First-principles data

r²SCAN predicts that Eu2H2O (P-3m1, no. 164) has an E_f of -1.6 eV per atom.
r²SCAN predicts that Mg3O4Zn (I4/mmm, no. 139) has an E_f of -2.6 eV per atom.
r²SCAN predicts that rhombohedral perovskite Br3CsGe has an E_f of -1.2 eV per atom.